According to PET-OMat-S (machine-learned potential), Hg3CdSe4 [R3m, No. 160] has a lowest optical-branch frequency at the BZ center (negative for an imaginary mode) of 20.32 1/cm.
At the GFN1-xTB (tight binding) level, Al2Ga2SbAs3 [Pmm2, No. 25] (+1.5% biaxial strain in the (001) plane) (remark: without LO-TO splitting) shows a highest phonon wavenumber at q = 0 (without LO–TO splitting) of 346 1/cm.